## AuGaS₂ in No. 122
HSE results
V/N: 21.3 Å^3/atom

## AgCuZnSiS₄ in No. 82
rSCAN results
V/N: 19.2 Å^3/atom

## RhCu₂In in No. 123, -1.2% axial strain in the [001] direction
SevenNet-l3i5 (machine-learned potential) results
V/N: 14.9 Å^3/atom

## C₆Br₄O₆Ru₂ in No. 12, 2 GPa
r2SCAN+rVV10 results
V/N: 17.1 Å^3/atom

## Ca₂ZnO₃ in No. 12
GGA-PBEsol results
V/N: 12.2 Å^3/atom

## TaW2Mo5 in I4/mmm
GGA-PBEsol results
V/N: 15.7 Å^3/atom

## Mo₂IrCuAl₂ in No. 22
r2SCAN+SOC results
V/N: 14.8 Å^3/atom

## NiPtTe₁₀ in No. 12
HSE results
V/N: 29.0 Å^3/atom

## MoPt₃ in No. 194
r2SCAN+rVV10 results
V/N: 15.1 Å^3/atom

## Al₃BN₂P₂ in No. 115, +1.6% isotropic strain within the (001) plane
LDA results
V/N: 12.7 Å^3/atom

## Zr₃MoSi₂ in No. 42
r2SCAN+SOC results
V/N: 17.8 Å^3/atom

## CaBeZn2S4 in P3m1
r²SCAN results
V/N: 20.7 Å^3/atom